Q: What does MACE-MPA-0 (machine-learned potential) give for a neutral Zn vacancy (site 2 of 3) in Mg3Cd2Zn3S8 (Pm) (32-atom cell, from the pure elements) (remark: doubtful: the cell, or its vacuum, may be too small for this result)?
A: The defect formation energy is 3.5 eV.